Computed values

compound	symmetry	case	theory	remark	result
gaseous Sn(OH)(dmamp)	-	name: (1-dimethylamino-2-methyl-2-propoxo)(hydroxo)tin	binary-encounter-Bethe (BEB) theory on Hartree-Fock orbitals with an ωB97M-V threshold	not checked against measurements	peak total electron-impact ionization cross section 24.2 Å²; electron energy at the peak of the ionization cross section 78 eV
low-density amorphous structure of InGaZnO$_{4}$ at 4.75 grams per cubic centimetre	-	Zn atom (with a share of the trapped electrons; neighbours O at 1.95, 2.04 and 2.04 Å; nearest metal Ga at 2.55 Å; 1.67 Å from the defect) at an O vacancy (charge 0; the missing O was bonded to 1 Ga and 2 Zn; nearest metals Ga at 1.5 Å, Zn at 1.7 Å, Zn at 2.8 Å, In at 3.1 Å and Ga at 3.6 Å)	HSE06 on r2SCAN geometries	such values missed their lab check; a learned potential made the glass; the sign means little, as η is near 1	quadrupole coupling C_Q of ⁶⁷Zn -20.8 MHz; field-gradient asymmetry η 0.87
loss of one H from AlH$_{3}$(N(CH$_{3}$)$_{3}$)* to form AlH$_{2}$(N(CH$_{3}$)$_{3}$)* and H* on ruthenium (0001)	-	-	r2SCAN+rVV10//rev-vdW-DF2	this method puts whole depositions too far uphill	reaction energy (each species adsorbed separately) 0.00 eV
p(2×2)-O/Ir(111) (0.25 ML, fcc hollow)	-	C atom (bonded to 3 H and Pt; 4.3 Å above the adsorbate-free surface's top heavy atom; one of 2 alike) of intact adsorbed Pt(MeCp)Me3, surface coverage 0.98 nm⁻²	r2SCAN ΔSCF on r2SCAN+rVV10 geometries	its lab check passed, but had no case like this; a charge-transfer final state, so the main line may lie higher	core-level C 1s binding energy (from the Fermi level, calibrated to one measured line) 283.97 eV
amorphous hydrogenated carbon (a-C:H) containing 36 at.% hydrogen (C$_{96}$H$_{54}$ model)	-	one HF molecule, in one cell's bottleneck window, ringed by 26 C atoms, centered 1.44 Å from the nearest glass atom before guest insertion, minimum H–C separation 1.64 Å	r2SCAN+rVV10	not checked against measurements; the glass is a bond-switching model	barrier to permeation (highest point of the easiest path through the glass, relative to the free gas) 0.80 eV; barrier to diffusion (highest point of the easiest path through the glass, relative to the lowest site) 1.26 eV; zero-point correction to the barrier to permeation 0.07 eV
low quartz (SiO$_{2}$)	-	H$_{i}$ center, charge 0, spin 1/2, about C2 symmetry, nucleus: Si with 4 O at 1.61 Å, 3.62 Å from the atom with the most spin, mean of 2 alike	HSE06	this charge is never the stable one	net spin on the atom (in its Voronoi cell) 0.002 electrons; net p spin on the atom (in its PAW sphere) 0.001 electrons; net d spin on the atom (in its PAW sphere) 0.001 electrons
BH2OH adsorbed on W(110)	-	-	rev-vdW-DF2	-	shortest bond from adsorbate B to surface W 2.30 Å; shortest bond from adsorbate H to surface W 1.95 Å; shortest bond from adsorbate O to surface W 2.26 Å; B-H bond length within the adsorbate 1.30 Å; B-O bond length within the adsorbate 1.47 Å; O-H bond length within the adsorbate 0.98 Å
RhO_ads → Rh_ads + O_ads on the (111) surface of rhodium	-	-	optB88-vdW//rev-vdW-DF2	the same calculation in rev-vdW-DF2 missed its lab check	activation barrier from the adsorbed reactant 0.12 eV
interstitial O near the interface of amorphous Al2O3 on amorphous InGaZn4O7	-	0.3 Å into the amorphous Al2O3 from interface 2, bonded to 1 Al + 1 O at charge 0, bonded to 2 Al + 1 Ga at charge -2	HSE06	one site in one model; a metastable level; not converged with the cell's size; this method missed its lab check	vertical level above valence band of amorphous InGaZn4O7 (charge -1 to -2) 3.23 eV; relaxation energy after the vertical transition (charge -1 to -2) 1.78 eV; mass-weighted displacement ΔQ between the charge states (-1/-2) 3.7 amu^½ Å
adatom of hydrogen on the (111)-oriented copper surface	-	weakest-bound of 8 H_ads per cell (15.8 nm⁻²), lowest-energy site, the rest coadsorbed	rev-vdW-DF2	-	height of H above the clean surface's top atoms 0.96 Å; distance from H to the nearest Cu 1.69 Å; distance from H to the nearest other H of the layer 2.47 Å; Bader charge of H -0.22 e
amorphous SiO$_{2}$ capped with amorphous Al$_{2}$O$_{3}$	-	O vacancy with added F (charge -1; 1.1 Å into the amorphous Al2O3 from the interface; nearest its centre are F at 0.0 Å, Al at 1.7 Å and Al at 1.8 Å) in a stack	PBEsol on HSE06 geometries	atoms' shifts narrowly missed their lab check; one small model of the interface; atoms move off their sites	initial-state Al 2p binding-energy shift caused by the defect (one atom 3.2 Å from the defect's centre) -0.44 eV; initial-state Al 2p binding-energy shift caused by the defect (one atom 3.3 Å from the defect's centre) -0.52 eV; initial-state O 1s binding-energy shift caused by the defect (one atom 3.5 Å from the defect's centre) -0.32 eV; initial-state Al 2p binding-energy shift caused by the defect (one atom 3.5 Å from the defect's centre) -0.69 eV
Si	Fd-3m	perfect screw dislocation, Burgers vector 1/2⟨110⟩, line along ⟨110⟩, lowest core structure found, dipole array with cores 19 Å apart	r²SCAN	not checked against measurements; a split core, whose energy depends on the cell; the lowest core is split in two, so its energy depends on the cell	core energy (core radius b) 0.341 eV/Å; line energy (core and elastic parts) 0.849 eV/Å
monoclinic HfO2	P21/c	Mg on Hf's site next to a vacancy of O, charge -1, spin 1/2, on the O site with 3 Hf at a mean 2.08 Å, about C1 symmetry, nucleus: Mg with 6 O at 2.03 to 2.33 Å, part of the defect, 4.15 Å from the atom with the most spin	HSE06	-	quadrupole coupling eQVzz/h of ²⁵Mg 8.01 MHz; field-gradient asymmetry η 0.16; net spin on the atom (in its Voronoi cell) 0.068 electrons; net s spin on the atom (in its PAW sphere) 0.002 electrons; net p spin on the atom (in its PAW sphere) 0.002 electrons; net d spin on the atom (in its PAW sphere) 0.001 electrons
monoclinic ZrO2	P21/c	S on O's site, on the O site with 3 Zr neighbours at a mean 2.09 Å, net spin 0 μB at charge +4 and 1 μB at charge +3	r²SCAN	it has rearranged away from the named sites; one charge is never the lowest (negative U); the host also self-traps holes; such energies were too low in their lab check	vertical photoionization energy (hole release from charge +4) 3.08 eV
isolated Ti adatom on an unsupported 1T-PtS$_{2}$ monolayer	-	-	HSE06	the same atoms are lower as another defect; the spin is unsure; such sites, shapes and spins missed their lab check	net spin moment (charge +1) 1 μB
gas-phase dissociative ionization e⁻ + GaBr3(NCMe) → GaBr2(NCMe)⁺ + Br + 2 e⁻	-	NCMe: acetonitrile	r2SCAN-D4//ωB97X-D3(BJ)	not checked against measurements	thermochemical threshold energy at 0 K 10.01 eV
NH$_{2}$N* → NH$_{2}$* + N* on Mo(110)	-	-	rev-vdW-DF2	not checked against measurements	reaction energy (each species adsorbed separately) -1.86 eV
solid Al(iPr-guan)3	-	molecular crystal, sp. gr. P$\bar{1}$, Z(primitive) = 2, assumed isotypic with the In analogue	rev-vdW-DF2	this method missed its lab check on differences between like compounds; probably too high, as the crystal has no thermal expansion or disorder	sublimation entropy at 298 K and 1 bar 234 J/(mol K)
alpha-Al$_{2}$O$_{3}$	-	As$_{O}$ center, q = +5, As relaxed off-site to a vacancy–interstitial-like geometry, no electron–phonon scattering, defect density 1e20 cm⁻³, T = 300 K, relaxation time approximation	PBEsol (partly with r2SCAN force constants) + T-matrix and Boltzmann transport	the same calculation in r2SCAN missed its lab check on dopants that give free carriers; the defect's scattering is probably a little low; rough, as an atom is too loosely held to be harmonic	phonon frequency (below which 50% of the heat is carried) 4.6 THz; phonon mean free path (below which 50% of the heat is carried) 23 nm
aqueous oxidation of the Si-Si bond of SiF-Si across the dimer of a nine-atom cage cut from Si(100) and capped with H (a cluster model of silicon) by peracetic acid	-	with 3 extra water molecules treated explicitly, 1 mol L⁻¹ etchant, oxidation via a multistep mechanism	r2SCAN-D4/SMD//B3LYP-D4	this method missed its lab check; the change with temperature is unreliable	log10 of the Eyring rate per bond in s⁻¹ (80 °C, 1 mol/L of etchant) 2.7
a-In-Ga-O (cation ratio In:Ga = 1:2)	-	O atom (bonded to 1 In and 2 Ga; 2.90 Å from the defect) at an O vacancy (charge 0; the missing O was bonded to 2 In and 2 Ga; nearest metals Ga at 1.8 Å, In at 1.8 Å, Ga at 2.2 Å, In at 2.8 Å and Ga at 3.5 Å)	HSE06 on r2SCAN geometries	such values missed their lab check; a learned potential made the glass; includes a lasting rearrangement of the glass	quadrupole coupling C_Q of ¹⁷O 5.48 MHz
H2O adsorbed on β-Si3N4(0001) with 6.0 OH and 6.0 NH per nm²	-	coverage 0.67 per nm², intact	rev-vdW-DF2//r2SCAN+rVV10	not checked against measurements; the surface is metastable, as it has a lower form	adsorption energy (negative if bound) -0.57 eV
amorphous SiBCN network in which 8% of the atoms are hydrogen (simulation cell Si$_{28}$B$_{24}$N$_{54}$C$_{8}$H$_{10}$)	-	reaction B-C + H2 → B-H + H-C of one molecule with one B-C bond, one representative bond, d(B–C) = 1.55 Å, attacked B bound to 2 N + 1 C, leaving C to 2 B + 2 Si, angles to the bond at C = 99°, 111°, 118°	r2SCAN+rVV10	barely checked against measurements; the glass is a bond-switching model; other bonds change too; this glass's gap and easiest reactions may be those of defects; probably about 0.2 eV too low, to judge by coupled cluster on molecules	transition-state energy (relative to the free gas and the empty glass) 2.06 eV; activation barrier (from the molecule's lowest state beside the bond) 2.18 eV
surface reaction Rh(CH$_{2}$CHCH$_{2}$)(ads) + H(ads) → Rh(ads) + CH$_{3}$CHCH$_{2}$(ads) on RhAl(110), Al/Rh-terminated	-	-	harmonic transition-state theory on optB88-vdW//rev-vdW-DF2	the same calculation in rev-vdW-DF2 missed its lab check on barriers; the saddle is only one stage's, and another may be higher; DFT didn't follow the whole path	log10 of the forward rate constant in s⁻¹ (200 °C, per site at unit coverages) 4.8; log10 of the forward rate constant in s⁻¹ (300 °C, per site at unit coverages) 6.2; log10 of the forward rate constant in s⁻¹ (400 °C, per site at unit coverages) 7.2; log10 of the backward rate constant in s⁻¹ (300 °C, per site at unit coverages) 9.9
SiHI$_{3}$/MoSi$_{2}$(10$\bar{1}$1) (hexagonal phase, Si termination)	-	-	detailed balance with unit sticking on optB88-vdW//rev-vdW-DF2	the same calculation in rev-vdW-DF2 missed its lab check on binding energies	log10 of the desorption rate constant in s⁻¹ (200 °C) 9.2; log10 of the desorption rate constant in s⁻¹ (300 °C) 10.5; log10 of the desorption rate constant in s⁻¹ (400 °C) 11.4
a-Ga-Zn-O (cation ratio Ga:Zn = 1:1)	-	O atom (bonded to 1 Ga and 2 Zn; 2.78 Å from the defect) at an O vacancy (charge +2; the missing O was bonded to 1 Ga and 3 Zn; nearest metals Ga at 2.5 Å, Zn at 2.6 Å, Zn at 2.7 Å, Zn at 2.8 Å and Ga at 3.6 Å)	LAK on r2SCAN geometries	such values missed their lab check; a learned potential made the glass; includes a lasting rearrangement of the glass; the sign means little, as η is near 1	quadrupole coupling C_Q of ¹⁷O -4.88 MHz
gas-phase reaction C6H5NH2 + Si(CH3)(OSiH3)3 → CH4 + Si(OSiH3)3(NHC6H5)	-	second reactant: a molecular model of a methyl; surface modeled: a low-k organosilicate	ωB97M-V//ωB97X-D3(BJ)	-	Eckart tunneling factor at the highest transition state (100 °C) 7.9; Eckart tunneling factor at the highest transition state (200 °C) 2.9; Eckart tunneling factor at the highest transition state (300 °C) 2; Eckart tunneling factor at the highest transition state (400 °C) 1.6
reaction Ru(cyclo[CCHCHCHCHCH])* → Ru* + cyclo[CCHCHCHCHCH]* on Ru/Si-terminated CsCl-type RuSi(110)	-	-	rev-vdW-DF2	-	Ru-C distance in the transition state (breaking bond) 2.42 Å; magnitude of the transition state's imaginary frequency (rigid slab) 54 cm-1; net Bader charge on the adsorbate in the transition state -1.36 e; zero-point correction to the forward barrier -0.05 eV
model 2 of the a-SiO$_{2}$/a-InGaZnO$_{4}$ interface with a nearby O vacancy and added H	-	distance from interface 1 into the amorphous InGaZnO$_{4}$: 3.2 Å	HSE06	one site in one model; a metastable level; the passivant doesn't stay bonded at the defect; includes a wider rearrangement of the stack; this method missed its lab check	transition level above valence band of amorphous InGaZnO4 (+2/+1) 1.35 eV
diffusion of the Si vacancy along the coincidence interface of Si-terminated NiSi2(111) with Ti-terminated TiN(111)	-	matched at 7:12 surface cells, rotated by 10.9°, TiN strained by -2.8% and -2.8%	PBEsol	the same calculation in r2SCAN missed its lab check; an idealized interface	segregation energy from the same defect in bulk NiSi2 (negative if bound) 0.04 eV
bare Cu(111) as against amorphous SiO$_{2}$ with 4.1 × 10¹⁴ OH/cm²	-	initial uptake of (cyclopentadienyl)tris(dimethylamido)hafnium after the inhibitor 3-hexyne (100 Pa; a full layer wherever it stays), P$_{prec}$ = 10 Pa	transition-state theory on r2SCAN+rVV10 (no better than guessing on published processes)	this method missed its lab check on sticking probabilities; first steps on ideal surfaces, not a film's selectivity; one patch of a glass that a learned potential made; the slab has a lower form; this approach missed its lab check on selectivity; uptake on Cu(111) is rough	log10 of the uptake rate on Cu(111) over that on SiO2 (250 °C) -14.2; log10 of the uptake rate on Cu(111) over that on SiO2 (350 °C) -12.9
SiBr$_{2}$Cl(a) → SiBr$_{2}$(a) + Cl(a) on the Si-terminated (112) face of the tetragonal polymorph of WSi$_{2}$	-	-	rev-vdW-DF2	this method missed its lab check	activation barrier from the adsorbed reactant 0.19 eV